We ran r²SCAN+rVV10 on triclinic C8H8ClN3S (P-1) and found that its electron mass (at 26° from the normal to the bc plane) is 1.1 m_e, its electron mass (at 5° from [101]) is 6.0 m_e and its electron mass (at 12° from the normal to the ac plane) is 12 m_e.
We ran DFT (r2SCAN) on tetragonal Sr2Ni3IrAs4 (P-4m2) and found that its mean Bader basin volume (Sr) is 16.8 Å³, its mean Bader basin volume (Ni) is 13.7 Å³, its mean Bader basin volume (Ir) is 21.6 Å³ and its mean Bader basin volume (As) is 19.8 Å³.